Calculated properties

YMgRh<sub>2</sub>Si<sub>2</sub> [P-3m1] by r²SCAN → N(E<sub>F</sub>) 0.38 per eV per atom
tetragonal RuFeSrAs2 [I-4m2] by r²SCAN → maximum integrated spin magnetization within an atomic sphere 2.75 Bohr magnetons
KLiMoO<sub>4</sub>·H<sub>2</sub>O [Pbca] by r²SCAN → theoretical smallest valence-to-conduction band separation at the same k-point 4.99 eV
Th<sub>2</sub>Ru<sub>6</sub>C<sub>5</sub> [P4/mbm] by r²SCAN → formation energy -0.26 eV per atom
Rb3Mg2Br2Cl5 [I4/mmm] by r2SCAN+rVV10 → mean atomic volume 27.6 A^3/atom
La<sub>8</sub>CoMn<sub>7</sub>O<sub>24</sub> [Pm-3m] by r2SCAN+U → μ_Co 0.66 Bohr magnetons
LaAu<sub>3</sub>Ga<sub>2</sub> [C2/m] by r²SCAN → number of 4s electrons per gallium atom in filled states 1.3, barycentre of the filled part of the Ga 4s band referenced to the Fermi energy -6.77 eV, number of 4p electrons per gallium atom in filled states 2.4, barycentre of the filled part of the Ga 4p band referenced to the Fermi energy -3.18 eV
Sr2CaTi3O9 [Pm] by r²SCAN → electron effective mass m* 1.00 m₀
La<sub>2</sub>RhZn<sub>5</sub> [Cmcm] by r²SCAN → number of 5d electrons per lanthanum atom in filled states 2.6, barycentre of the filled part of the La 5d band referenced to the Fermi energy -2.13 eV, number of 4f electrons per lanthanum atom in filled states 0.2, barycentre of the filled part of the La 4f band referenced to the Fermi energy -1.42 eV, number of 4d electrons per rhodium atom in filled states 8.5, barycentre of the filled part of the Rh 4d band referenced to the Fermi energy -2.03 eV
Rb<sub>4</sub>AuHCl<sub>2</sub> [P2/m] by r2SCAN+rVV10 → conduction-band density-of-states effective mass 0.70 m₀, N<sub>C</sub> (300 K) 1.5e+19 cm^-3, ΔE to next CB 0.29 eV, hole effective mass m<sub>h</sub>* 11 m₀, hole DOS effective mass 10 m₀, valence band effective density of states N<sub>v</sub> at room temperature 8e+20 cm^-3
Ni<sub>2</sub>CuAl [Fm-3m] by r²SCAN → real part of the dielectric function at 633 nm -6.8, imaginary part of the relative permittivity at 633 nm 14
Mo<sub>2</sub>RhPt<sub>6</sub> [C2/m] by r²SCAN → elastic constant C<sub>44</sub> 157 GPa, elastic constant C<sub>55</sub> 110 GPa, elastic constant C<sub>66</sub> 160 GPa, elastic constant C<sub>15</sub> 39.4 GPa, elastic constant C<sub>25</sub> 0.9 GPa, elastic constant C<sub>35</sub> -37.6 GPa
Fe3Ni12Ru [P4/mmm] by r²SCAN → ρλ figure of merit along the worst transport axis 10.5 ×10⁻¹⁶ Ω m², spin polarisation of the current 66 %
Rb<sub>2</sub>AmP<sub>4</sub>O<sub>12</sub> [I-4] by r²SCAN → absolute local spin moment on Am including SOC 6.19 Bohr magnetons, total spin moment (SOC included) 6.87 μB per formula unit
LaCoRhAs<sub>2</sub> [P4/nmm] by r²SCAN → formation energy -0.88 eV per atom
TlTaSi<sub>3</sub>O<sub>9</sub> [P-6c2] by r2SCAN with spin–orbit coupling → r2SCAN E<sub>g</sub> w/ SOC 4.60 eV
RbKVSe<sub>2</sub>S [C2/m] by r2SCAN+rVV10 shifted to the HSE06 gap → long-wavelength refractive index 2.18, high-frequency relative permittivity 4.74, index of refraction at 589 nm 2.43, optical birefringence (λ → ∞) 0.332, birefringence at a wavelength of 589 nm 0.606, energy at which direct absorption first reaches 1 per micrometre 2.14 eV
Ir<sub>2</sub>Cu<sub>2</sub>Zn<sub>3</sub> [P-1] by r²SCAN → real part of the dielectric function at 633 nm -3.6, imaginary part of the relative permittivity at 633 nm 20
NaAu<sub>3</sub>Ge [Pa-3] by r²SCAN → N(E<sub>F</sub>) 0.11 per eV per atom
Sr<sub>8</sub>IrAu<sub>2</sub> [C2/m] by r2SCAN+rVV10 → formation energy -0.31 eV per atom
C<sub>18</sub>H<sub>34</sub>Ge<sub>4</sub>S<sub>2</sub> [P-1] by HSE06 → theoretical smallest valence-to-conduction band separation at the same k-point 3.25 eV, theoretical band gap including spin-orbit coupling 3.18 eV
ErCd<sub>3</sub> [Cmcm] by r²SCAN (remark: metallic, and in good metals electrons carry most of the heat) → B/G 2.19, longitudinal acoustic velocity 3.38 km/s, transverse sound velocity 1.80 km/s, mean sound velocity v<sub>m</sub> 2.01 km/s, T<sub>Debye</sub> 211 K, amorphous limit of the lattice thermal conductivity 0.48 W/m·K
Rb5Co2O4 [P-1] by r²SCAN → elastic constant C<sub>24</sub> 2.5 GPa, elastic constant C<sub>25</sub> -2.0 GPa, elastic constant C<sub>26</sub> 0.4 GPa, elastic constant C<sub>34</sub> 0.5 GPa, elastic constant C<sub>35</sub> -1.0 GPa, elastic constant C<sub>36</sub> -3.5 GPa
NaAsS2 [P21/c] by r²SCAN → average Na Bader charge 0.87 e, average As Bader charge 0.86 e, average S Bader charge -0.86 e